* HfO2 (amorphous, 6.7 surface OH per nm²), C atom (bonded to 3 H and C; one of 2 alike) of intact adsorbed acetylacetone (enol), coverage 0.84 × 10¹⁴ cm⁻²: r²SCAN ΔSCF on r²SCAN+rVV10 geometries (remark: its lab check passed, but had no case like this; one small patch, and a learned potential made the glass) carbon 1s ionisation energy referred to the adsorbate-free surface's vacuum level after calibration against a single measured line 289.95 eV
* Mo(110)-(2×1) with 0.5 ML of O in threefold hollow sites, C atom (in C5H7O2; bonded to 3 H and C; one of 2 alike) of reacted acetylacetone (enol) (split into C5H7O2 (on Mo) and H (on Mo)), coverage 0.89 × 10¹⁴ cm⁻²: PBEsol ΔSCF on r²SCAN+rVV10 geometries (remark: its lab check passed, but had no case like this; other products may be lower) C 1s core-level binding energy (CLBE, Fermi-level reference, aligned to one measured peak) 285.17 eV
* α-cristobalite SiO2(101) with a surface NH2 density of 4.9 nm⁻², C atom (in C9H24HfN3; bonded to 3 H and C; one of 3 alike) of the adsorbed product of the step N-H* + Hf(NEtMe)4 → N-Hf(NEtMe)3* + HNEtMe, coverage 0.61 × 10¹⁴ cm⁻²: PBEsol ΔSCF on r²SCAN+rVV10 geometries (remark: its lab check passed, but had no case like this; one of several forms of this termination; the surface is metastable, as it has a lower form; the product may have lower forms) carbon 1s ionisation energy referred to the adsorbate-free surface's vacuum level after calibration against a single measured line 288.97 eV
* pristine Ru(0001), C atom (bonded to 3 H and C; one of 2 alike) of intact adsorbed tricarbonyl(2,3-dimethylbutadiene)ruthenium, coverage 0.99 × 10¹⁴ cm⁻²: RPBE ΔSCF on r²SCAN+rVV10 geometries (remark: its lab check passed, but had no case like this; at best metastable, as a reacted form is lower; the hole is probably overscreened in this small cell; a charge-transfer final state, so the main line may lie higher) C 1s core-level binding energy (CLBE, Fermi-level reference, aligned to one measured peak) 285.03 eV
* pristine W(110), C atom (bonded to 3 H and C) of intact adsorbed BuOH, coverage 0.88 × 10¹⁴ cm⁻²: r²SCAN ΔSCF on r²SCAN+rVV10 geometries (remark: its lab check passed, but had no case like this; the hole is probably overscreened in this small cell) C 1s core-level binding energy (CLBE, Fermi-level reference, aligned to one measured peak) 284.78 eV
* InGaZnO4 (amorphous, 6.9 surface OH per nm²), C atom (in C5H8InO3; bonded to O and 2 C; one of 2 alike) of the adsorbed product of the step O-In(acac)2* + H2O → O-In(OH)(acac)* + Hacac (earlier: In(acac)3 binds at O-H and loses acac as Hacac), coverage 0.86 × 10¹⁴ cm⁻²: r²SCAN ΔSCF on r²SCAN+rVV10 geometries (remark: its lab check passed, but had no case like this; one small patch, and a learned potential made the glass; the surface is metastable, as it has a lower form; the product may have lower forms) carbon 1s ionisation energy referred to the adsorbate-free surface's vacuum level after calibration against a single measured line 291.74 eV
* H-terminated Si(100)-(2×1) (one H per dimer atom), C atom (in C2H6N; bonded to 3 H and N; one of 2 alike) of the adsorbed product of the step Si-H* + HfCp(NMe2)3 → Si-NMe2* + HfH(C5H5)(NMe2)2, coverage 0.85 × 10¹⁴ cm⁻²: r²SCAN ΔSCF on r²SCAN+rVV10 geometries (remark: the product may have lower forms) carbon 1s ionisation energy referred to the adsorbate-free surface's vacuum level after calibration against a single measured line 290.14 eV
* bare RuAl(110) surface, C atom (bonded to H and 2 C, and to Ru of the surface; one of 3 alike) of intact adsorbed pyridine, coverage 1.00 × 10¹⁴ cm⁻²: r²SCAN ΔSCF on r²SCAN+rVV10 geometries (remark: its lab check passed, but had no case like this) C 1s core-level binding energy (CLBE, Fermi-level reference, aligned to one measured peak) 284.15 eV
* gaseous N,N'-diisopropylacetamidine (HiPr-amd), C atom (bonded to 3 H and C; C-C 1.52 Å; one of 2 alike), isolated molecule: PBEsol ΔSCF on r²SCAN+rVV10 geometries vacuum-referenced C 1s core-level binding energy calibrated against one experimental peak 289.91 eV, XPS chemical shift of C 1s vs. C bonded to 4 H in CH4(g) -0.93 eV
* gaseous trimethoxo(pentamethylcyclopentadienyl)titanium (Ti(C5Me5)(OMe)3), C atom (bonded to 3 H and O; one of 3 alike), isolated gas-phase molecule: RPBE ΔSCF on r²SCAN+rVV10 geometries vacuum-referenced C 1s core-level binding energy calibrated against one experimental peak 291.34 eV, XPS chemical shift of C 1s vs. C bonded to 4 H in CH4(g) 0.50 eV
* gaseous bis(ethylcyclopentadienyl)magnesium (Mg(EtCp)2), C atom (bonded to H, 2 C and Mg; C-C 1.42 Å, C-Mg 2.31 Å; one of 4 alike), isolated gas-phase molecule: PBEsol ΔSCF on r²SCAN+rVV10 geometries (remark: its lab check passed, but lacked some of these elements) vacuum-referenced C 1s core-level binding energy calibrated against one experimental peak 289.82 eV, XPS chemical shift of C 1s vs. C bonded to 4 H in CH4(g) -1.02 eV
* bare TiN(100) surface, C atom (bonded to 3 H and C; one of 3 alike) of intact adsorbed GaEt3, coverage 0.86 × 10¹⁴ cm⁻²: PBEsol ΔSCF on r²SCAN+rVV10 geometries (remark: its lab check passed, but had no case like this; the hole is probably overscreened in this small cell) C 1s core-level binding energy (CLBE, Fermi-level reference, aligned to one measured peak) 285.60 eV
* clean NiSi(010) surface (indexed in Pnma with b as the shortest axis), C atom (bonded to H and 2 C, and to Si of the surface) of intact adsorbed thiophene, coverage 0.89 × 10¹⁴ cm⁻²: r²SCAN ΔSCF on r²SCAN+rVV10 geometries (remark: its lab check passed, but had no case like this; the thin slab distorts; the surface is metastable, as it has a lower form) C 1s core-level binding energy (CLBE, Fermi-level reference, aligned to one measured peak) 284.45 eV
* gaseous (tert-butyl)tris(dimethylamido)tin (Sn(tBu)(NMe2)3), C atom (bonded to 3 H and N; one of 6 alike), isolated molecule: PBEsol ΔSCF on r²SCAN+rVV10 geometries vacuum-referenced C 1s core-level binding energy calibrated against one experimental peak 290.86 eV, XPS chemical shift of C 1s vs. C bonded to 4 H in CH4(g) 0.02 eV
* distorted, bare (100) slab of cubic TaN, C atom (bonded to 2 O and C, and to N of the surface) of intact adsorbed acetic acid, coverage 0.65 × 10¹⁴ cm⁻²: r²SCAN ΔSCF on r²SCAN+rVV10 geometries (remark: its lab check passed, but had no case like this; the thin slab distorts; the surface is metastable, as it has a lower form; the slab is probably too thin, so it may be 0.4 eV off; at best metastable, as a reacted form is lower) C 1s core-level binding energy (CLBE, Fermi-level reference, aligned to one measured peak) 288.94 eV
* bare C54-TiSi2(001), C atom (in C6H7; bonded to 3 C, and to Ti of the surface) of reacted Pt(MeCp)Me3 (split into C3H9Pt (on Si and Ti) and C6H7 (on Ti)), coverage 0.64 per nm²: RPBE ΔSCF on r²SCAN+rVV10 geometries (remark: its lab check passed, but had no case like this; the thin slab distorts; the surface is metastable, as it has a lower form; other products may be lower) C 1s core-level binding energy (CLBE, Fermi-level reference, aligned to one measured peak) 284.65 eV
* (2×2) phase of fcc-site O on Ir(111) at 1/4 ML coverage, C atom (in C2H5; bonded to 2 H and C, and to O of the surface) of reacted GaEt3 (split into C2H5Ga (on Ir and O), C2H5 (on O) and C2H5 (on Ir)), coverage 0.98 × 10¹⁴ cm⁻²: RPBE ΔSCF on r²SCAN+rVV10 geometries (remark: its lab check passed, but had no case like this; other products may be lower) C 1s core-level binding energy (CLBE, Fermi-level reference, aligned to one measured peak) 285.39 eV
* hydroxylated α-Al2O3(0001), with 15.3 bridging OH per nm², C atom (in C10H14IrO4; bonded to 3 H and C; one of 4 alike) of the adsorbed product of the step O-H* + Ir(acac)3 → O-Ir(acac)2* + Hacac, coverage 0.73 per nm²: r²SCAN ΔSCF on r²SCAN+rVV10 geometries (remark: its lab check passed, but had no case like this; the product may have lower forms) carbon 1s ionisation energy referred to the adsorbate-free surface's vacuum level after calibration against a single measured line 289.32 eV
* amorphous Si3N4 slab terminated by NH2 (4.3 nm⁻²) and NH (4.3 nm⁻²), C atom (in C3H9Si; bonded to 3 H and Si; one of 3 alike) of the adsorbed product of the step N-H* + SiMe3(NMe2) → N-SiMe3* + HNMe2, coverage 0.86 × 10¹⁴ cm⁻²: HSE06 ΔSCF on r²SCAN+rVV10 geometries (remark: its lab check passed, but had no case like this; one small patch, and a learned potential made the glass; the surface is metastable, as it has a lower form; the product may have lower forms) carbon 1s ionisation energy referred to the adsorbate-free surface's vacuum level after calibration against a single measured line 288.38 eV
* pristine Cu(111), C atom (in C2H6N; bonded to 3 H and N; one of 2 alike) of the adsorbed product of the step SiMe3* → SiMe2* + Me* (earlier: SiMe3(NMe2) dissociates at its bond to NMe2), coverage 1.14 × 10¹⁴ cm⁻²: RPBE ΔSCF on r²SCAN+rVV10 geometries (remark: its lab check passed, but had no case like this; the product may have lower forms) C 1s core-level binding energy (CLBE, Fermi-level reference, aligned to one measured peak) 285.06 eV